Hf4S5Te3 (space group Pm, No. 6); r2SCAN+D3(BJ); length of lattice vector a: 6.473 Å; lattice constant b: 3.759 Å; c lattice constant: 12.80 Å
Ga2Al2AsSb3 (space group P3m1), neutral Sb vacancy (next to 1 Al and 3 Ga), 32-atom cell; r2SCAN+SOC; N(E) within ~0.4 eV of E_F: 0.090 states/eV per atom
MnAu12Cu3 (space group P4/mmm, No. 123); DFT (PBEsol) (remark: doubtful); N(E) within ~0.4 eV of E_F: 0.364 states/eV per atom
Y3NiIn3Sn2 (space group P-62m); DFT (PBEsol); volume per atom: 23 Å³/atom
Sn3ZnO4 (space group Pm); rVV10; volume per atom: 19 Å³/atom
Mg3HfPd4 (space group I4/mmm, No. 139), neutral hafnium vacancy (V_Hf), 32-atom cell, from the pure elements; DFT (PBEsol); formation enthalpy: 2.6 eV
Ca5InSi2 (space group Fmmm, No. 69), neutral indium vacancy (V_In), 32-atom cell, from the pure elements; DFT (PBEsol); formation enthalpy: 1.4 eV
RaBiO2I (space group C2/c, No. 15), nitrogen-on-oxygen substitution (N_O), 1 in 12; DFT (PBEsol); substitutional energy: 5.0 eV
Hf2TiSSe5 (space group P3m1, No. 156); DFT-LDA; calculated energy separation between the highest filled and lowest empty states: 0.000 eV
Li11MgNi4Ag2 (space group Cm, No. 8); DFT (r2SCAN); N(E) within ~0.4 eV of E_F: 0.369 states/eV per atom; formation energy referenced to the P-3m1 phases of Mg6Ni2Ag and Li6Ni2Ag: -2.913 meV per atom
Hf4IrAu (space group P4/mmm), (110) surface, 4.6 Å film; hybrid DFT (HSE06) (remark: doubtful: it includes the strain energy of another functional's geometry); specific surface energy: 1.9 J m⁻²
C (space group Fd-3m); WC; median optical transition energy: 11.24 eV
USn3 (space group P4/mmm, No. 123), neutral uranium vacancy (V_U), 32-atom cell, U-rich; mBEEF (remark: doubtful: it includes the strain energy of another functional's geometry); formation enthalpy: 0.3 eV
zinc-blende ZnS, silicon-on-zinc substitution (Si_Zn), 1 in 16; hybrid DFT (HSE06) (remark: doubtful: it includes the strain energy of another functional's geometry); substitutional energy: 3.5 eV
IrInO4 (space group I41md, No. 109), neutral indium vacancy (V_In), 24-atom cell; TM; N(E) within ~0.4 eV of E_F: 0.617 states/eV per atom
Sn2NiF6(10-10) surface (space group P-3, No. 147), 20.3 Å film; hybrid DFT (HSE06); electron affinity: 2.6 eV